{"compound": "BaSrCa4P2Bi2", "space_group": "I4mm, #107", "method": "PBEsol", "bulk modulus [GPa]": 29}
{"compound": "IrNi8", "space_group": "I4/mmm", "method": "PBEsol", "bulk modulus [GPa]": 240}
{"compound": "Sr2MgCd3 intermetallic", "space_group": "Cm, #8", "method": "PBEsol", "bulk modulus [GPa]": 34}
{"compound": "rubidium lithium platinum fluoride RbLiPtF6", "space_group": "P-31c, #163", "method": "PET-MAD-S 1.6 (machine-learned potential)", "bulk modulus [GPa]": 29}
{"compound": "iron tin selenide Fe3SnSe2", "space_group": "P6_3/mmc, #194", "method": "LDA", "bulk modulus [GPa]": 59}
{"compound": "Mn2Hg2SeTe3", "space_group": "Cm, #8", "method": "MACE-MPA-0 (machine-learned potential)", "bulk modulus [GPa]": 41}
{"compound": "URuIn5 intermetallic", "space_group": "P4/mmm, #123", "method": "MACE-MPA-0 (machine-learned potential)", "remark": "not the ground state", "bulk modulus [GPa]": 84}
{"compound": "Ag8Zr intermetallic", "space_group": "I4/mmm, #139", "method": "GFN1-xTB (tight binding)", "bulk modulus [GPa]": 101}
{"compound": "gold selenide Au2Se", "space_group": "P-3m1, #164", "method": "optPBE-vdW", "bulk modulus [GPa]": 90}
{"compound": "AlMo intermetallic", "space_group": "C2/m, #12", "method": "PBEsol", "bulk modulus [GPa]": 181}
{"compound": "vanadium chromium aluminum boride VCr2AlB4", "space_group": "Pmmm, #47", "method": "HSE06", "bulk modulus [GPa]": 273}
{"compound": "lithium barium chromium oxide Li2BaCrO4", "space_group": "I-42m, #121", "method": "r2SCAN", "bulk modulus [GPa]": 84}